Calculated properties

At the G0W0@ωB97X-D3(BJ)//ωB97X-D3(BJ) level, gaseous SiF3(OSiH3) (name: trifluoro(siloxy)silane) shows an EB of occupied level 1 (numbered from the HOMO, degenerate levels grouped) of 12.7 eV, an EB of occupied level 2 (numbered from the HOMO, degenerate levels grouped) of 14.9 eV, an EB of occupied level 3 (numbered from the HOMO, degenerate levels grouped) of 15.9 eV, an EB of occupied level 4 (numbered from the HOMO, degenerate levels grouped) of 16.4 eV, an EB of occupied level 5 (numbered from the HOMO, degenerate levels grouped) of 16.5 eV and an EB of occupied level 6 (numbered from the HOMO, degenerate levels grouped) of 17.1 eV.

According to PBEsol ΔSCF on r²SCAN+rVV10 geometries, a C atom (bonded to H and 2 C, and to La of the surface) of intact adsorbed acetylacetone (enol) on unfunctionalized (0001) face of hexagonal La₂O₃ (coverage 0.83 per nm²) (remark: its lab check passed, but had no case like this; at best metastable, as a reacted form is lower; a little less sure, as it converged slowly) has an EB(C 1s) (adsorbate-free surface E_vac = 0, calibrated to one experimental line) of 288.36 eV.

At the ωB97X-D3(BJ) level, the transition state of the gas-phase protolysis Ni(CH2CHCH2)Cp + CH3CH2OH → Ni(CH3CH2O)Cp + CH3CHCH2 (triplet path) shows a r(Ni–C) for the bond being broken of 2.17 Å, a MBO of the breaking Ni–C bond of 0.73, a r(H–O) for the bond being broken of 1.21 Å, a MBO of the breaking H–O bond of 0.42, an incipient Ni–O bond distance of 1.92 Å and a Mayer's bond order for the nascent nickel-oxygen bond of 0.51.

According to LAK ΔSCF on r²SCAN geometries, an O atom (bonded to 3 Hf at 1.98 to 2.13 Å; 3.4 Å from the defect's centre; 4.3 Å into the monoclinic HfO2(001) from the electrode's outer plane) at Nb on Hf's site (2.2 Å into the monoclinic HfO2(001) from the electrode's outer plane) in a stack of monoclinic HfO2(001) between Ti3AlC(001) electrodes (remark: atoms' shifts narrowly missed their lab check; one small model of the interface; the stack's own moments are left out; the shift's zero is unsure by a few tenths of an eV) has an oxygen 1s core-electron binding energy relative to its average between 3 and 5.5 Å from the metal in defect-free monoclinic HfO₂(001) of -0.64 eV.

At the HSE06-D3(BJ)//r²SCAN+rVV10 level, the etch step (*NH)(*O)SiF2 + HF(g) + H2O(g) → (*NH)SiF3 + *OH + H2O(g) (HF breaking the Si-O back bond, with H2O as the proton's relay; once the site has reacted with 1 HF) on a-Si₂N₂O (1.7 NH₂ nm⁻², 3.4 OH nm⁻², 3.4 NH nm⁻²) (at the Si that starts bonded to F at 1.58, F at 1.60, O at 1.62 and N at 1.68 Å, whose 1.62 Å bond breaks, 1.18 nm² cell) (remark: not checked against measurements; a better way to the gas may need less; its edge-sharing tetrahedra may be unusually reactive; one patch of a glass that a learned potential made; one site of one small amorphous model; the surface is metastable, as it has a lower form) shows a desorption energy of the gas-phase product of 0.45 eV.

At the HSE06 level, the (Zn_Ga + V_Ga) complex in monoclinic IGZO (P2/m) (with its cations ordered, net spin 0 μB at charge -2 and 1 μB at charge -3, in a metastable form at charge -2) (remark: one charge is never the lowest (negative U); may be a broken-symmetry spin state; the pair isn't bound at some charges; such values missed their lab check) shows a lattice relaxation energy in charge state -2, starting from the relaxed structure of charge state -3 of 0.74 eV, an electron–phonon coupling strength (Huang–Rhys factor) in charge state -2, from the geometry of charge state -3 of 26, an effective phonon energy ħΩ in charge state -2, along the -2/-3 configuration coordinate of 21 meV, a lattice relaxation energy in charge state -3, starting from the relaxed structure of charge state -2 of 1.25 eV, an electron–phonon coupling strength (Huang–Rhys factor) in charge state -3, from the geometry of charge state -2 of 49 and an effective phonon energy ħΩ in charge state -3, along the -2/-3 configuration coordinate of 22 meV.

At the r²SCAN on HSE06 geometries level, the (Lu_Hf + Sn_Hf) complex in monoclinic hafnia (P2₁/c) (charge 0, spin 1/2, about C1 symmetry, nucleus: Hf with 7 O at 2.00 to 2.32 Å, 2.15 Å from the atom with the most spin) (remark: the isotropic part lacks core polarization) shows a ¹⁷⁷Hf Fermi contact hyperfine interaction of -20.1 MHz and a ¹⁷⁷Hf anisotropic hyperfine parameter b (A∥ = a + 2b) of 1.23 MHz.

At the HSE06 on r²SCAN geometries level, an In atom (bonded to 5 O at 2.07 to 2.24 Å) in amorphous In-Ga-O with In:Ga = 2:1 (defect-free, quenched sample 4) (remark: such values missed their lab check, which had only other elements; a learned potential made the glass) shows a C_Q(¹¹⁵In) of 292 MHz.

According to DD-PBE0 on HSE06 geometries, La on Zr's site next to Ta on Hf's site in HfZrO4 (Pc) (polar orthorhombic phase, Hf and Zr in alternate (001) planes, charge -1, spin 1/2, about C1 symmetry, nucleus: La with 8 O at 2.25 to 2.93 Å, part of the defect, 3.74 Å from the atom with the most spin) has a Voronoi spin population of the atom of 0.001 electrons.

At the optB86b-vdW level, an antiparallel bilayer of MoGe2N4 sliding from AbBcBbA BaAcAaB to AbBcBbA CbBaBbC stacking (sites lettered from the bottom, anions in capitals) (remark: not checked against measurements; this method probably binds layers somewhat too strongly) shows an interlayer binding energy (in AbBcBbA BaAcAaB stacking) of 28.06 meV/Å², a sliding barrier (out of AbBcBbA BaAcAaB stacking) of 41.38 meV per unit cell, a sliding barrier per area (out of AbBcBbA BaAcAaB stacking) of 5.284 meV/Å² and a sliding barrier (out of AbBcBbA CbBaBbC stacking) of 1.63 meV per unit cell.

According to r2SCAN, the (Ga_Mg + Hᵢ) complex in rock-salt magnesia (in its lowest form at each charge) (remark: not checked against measurements) has a transition level (0/-2) above Ev of 5.46 eV, a pressure coefficient of ε(0/-2) − EV of 44 meV/GPa and a pressure derivative of the (0/-2) level depth below the conduction-band minimum of 18 meV/GPa.

According to r²SCAN+rVV10, the reaction N-H* + TiBr4 → N-TiBr3* + HBr (first ligand exchange) on (0001) surface of β-Si₃N₄ covered with NH₂ (6.0 nm⁻²) and NH (6.0 nm⁻²) (1.50 nm² cell) (remark: not checked against measurements) has a reactant Ead (negative for exothermic adsorption) of -0.89 eV, a net energy change from isolated reactants to isolated products of -0.02 eV, an energy change on going from infinitely separated reactants to surface-bound products, before any desorb of -0.19 eV and a gaseous product desorption energy of 0.17 eV.

At the r2SCAN level, an O atom (bonded to 1 In and 3 Zn at 1.98 to 2.17 Å) in amorphous In-Zn-O with In:Zn = 1:5 (defect-free, quenched sample 3) (remark: such values missed their lab check; a learned potential made the glass) shows a ¹⁷O NMR quadrupolar coupling parameter C_Q of 1.33 MHz and an electric field gradient asymmetry parameter of 0.59.

According to TASK on r²SCAN geometries, InP (F-43m) with Hg replacing 1.56% of the In atoms (3.1×10²⁰ cm⁻³) (periodic array of neutral dopants, at the undoped r2SCAN+rVV10 lattice, no spin-orbit coupling) (remark: the same calculation in HSE06 missed its lab check) has a ΔEBM (pristine host, rigid-band model, equal hole density) of 0.213 eV, an optical effective mass m*_opt (undoped host, rigid bands, same hole concentration) of 0.487 mₑ and an unscreened plasmon energy of the undoped host at matched hole density in the rigid-band approximation (RBA) of 0.932 eV.

At the DD-r²SCAN level, Al on Ga's site next to a vacancy of N in wurtzite GaN (P63mc) (net spin 1 μB at charge +2 and 0 μB at charge +1) (remark: one charge is never the lowest (negative U); the pair isn't bound at some charges; such barriers missed their lab check, and real ones can be far lower) shows an electron capture barrier from Marcus theory (initial charge state +2) of 1.11 eV, a classical hole capture barrier at charge +1 from the configuration coordinate diagram of 0.01 eV and an Eb (Marcus), hole capture, q = +1 of 0.01 eV.

At the HSE06 level, the (Si_Hf + Ti_Hf) complex in tetragonal hafnium orthosilicate (I4₁/amd) (charge -1, spin 1/2, about Cs symmetry, nucleus: Si with 4 O at 1.62 to 1.63 Å, 3.41 Å from the atom with the most spin) (remark: the isotropic part lacks core polarization) shows a weakest principal silicon-29 hyperfine coupling of -5.38 MHz, an intermediate-magnitude principal value of the ²⁹Si hyperfine tensor of -5.46 MHz and a ²⁹Si A-tensor eigenvalue of greatest magnitude of -7.62 MHz.